Simulation summary

Q: What does r²SCAN give for a free-standing 0.93 nm thick (0001) film of Ti (P63/mmc) (4 atomic layers, 300 K, current along [11-20]) (remark: not checked against measurements; the relaxation wasn't fully converged; magnetic here, unlike the bulk, perhaps spuriously; functionals differ widely on its moments; very sensitive to the Fermi level)?
A: The ballistic conductance per width (Fermi level shifted by -0.2 eV) is 5.39 G₀/nm, the ballistic conductance per width (Fermi level shifted by -0.1 eV) is 4.94 G₀/nm, the ballistic conductance per width (Fermi level shifted by +0.1 eV) is 9.34 G₀/nm and the ballistic conductance per width (Fermi level shifted by +0.2 eV) is 12.2 G₀/nm.

Q: What does collision-limit rate theory on ωB97M-V//ωB97X-D3(BJ) give for the vapor-phase ligand metathesis of YCl3 with Zn(C2H5)2 giving Y(C2H5)Cl2 and Zn(C2H5)Cl (remark: not checked against measurements; no saddle was found, and the real rate may be far lower)?
A: The log10 of an upper bound on the rate constant in cm³ molecule⁻¹ s⁻¹ (100 °C, high-pressure limit) is -17.7, the log10 of an upper bound on the rate constant in cm³ molecule⁻¹ s⁻¹ (200 °C, high-pressure limit) is -15.9, the log10 of an upper bound on the rate constant in cm³ molecule⁻¹ s⁻¹ (300 °C, high-pressure limit) is -14.6 and the log10 of an upper bound on the rate constant in cm³ molecule⁻¹ s⁻¹ (400 °C, high-pressure limit) is -13.7.